Simulation summary

At the HSE (25% exact exchange in Si, 33% in Ge) defect energies in mass action level, Si with 5% Ge, doped with 10^20.35 cm⁻³ B, grown at 900 °C with 10^−1 bar of hydrogen, annealed at 300 °C (remark: an upper limit) shows a log10 of the compensating charge per cm³ of 12.
According to our DFT code (r2SCAN), Nb-doped WSe2 (10^20.6 cm⁻³) grown at 1100 °C with an anion share of 0 (remark: an upper limit) has a log10 of the compensating charge per cm³ of 12.
At the DFT code (r2SCAN) level, Mg-doped GaAs (10^16.7 cm⁻³) grown at 520 °C with an anion share of 0.6 (remark: an upper limit) shows a log10 of the compensating charge per cm³ of 12.
According to our DFT code (r2SCAN), gallium-doped silicon grown at 1050 °C with a dopant concentration of 10^18.9 cm⁻³ (remark: an upper limit) has a log10 of the compensating charge per cm³ of 12.
According to our DFT code (r2SCAN), Na-doped Cu2O (10^18 cm⁻³) grown at 450 °C with an anion share of 0.4 (remark: an upper limit) has a log10 of the compensating charge per cm³ of 12.
At the DFT code (r2SCAN) level, gallium-doped germanium grown at 850 °C with a dopant concentration of 10^19.63 cm⁻³ (remark: an upper limit) shows a log10 of the compensating charge per cm³ of 12.
According to VASP (PBEsol with hybrid band edges), Nb-doped WS2 (10^20.7 cm⁻³) grown at 1050 °C with an anion share of 1 (remark: an upper limit) has a log10 of the compensating charge per cm³ of 12.
According to VASP (PBEsol with hybrid band edges), GaAs doped to 10^17.85 cm⁻³ with zinc, grown at 600 °C in 10^−1 bar of hydrogen with the anion chemical potential a fraction 0.38 of the way from the anion-poor to the anion-rich limit, and subsequently annealed at 400 °C (remark: an upper limit) has a log10 of the compensating charge per cm³ of 12.
According to VASP (PBEsol), P-doped MoS2 (10^17 cm⁻³) grown at 700 °C with an anion share of 0 (remark: an upper limit) has a log10 of the compensating charge per cm³ of 12.
According to our DFT code (r2SCAN), Nb-doped MoSe2 (10^20.6 cm⁻³) grown at 900 °C with an anion share of 0.8 (remark: an upper limit) has a log10 of the compensating charge per cm³ of 12.
According to our DFT code (r2SCAN), SnO doped to 10^18.5 cm⁻³ with sodium, grown at 300 °C in 10^−2 bar of hydrogen with the anion chemical potential a fraction 1 of the way from the anion-poor to the anion-rich limit, and subsequently annealed at 250 °C (remark: hydrogen from H2 or its compound with the anion, whichever gives it the lower chemical potential; an upper limit) has a log10 of the compensating charge per cm³ of 12.
At the HSE (33% exact exchange) defect energies in mass action level, SnS, doped with 10^18.3 cm⁻³ Na, grown at 350 °C with anion share 1 (remark: an upper limit) shows a log10 of the compensating charge per cm³ of 12.